Computed values

With SevenNet-l3i5 (machine-learned potential), we obtain for Ge1 Mg3 Si1 Y2 (space group P-1) an average volume per atom of 22.4 Å3/atom.